Computed values

Calculations on YAg2Ga2 (space group I4/mmm) (on the lattice of YAg2Si2) with HSE12s yield a computed band gap of 0.0 eV.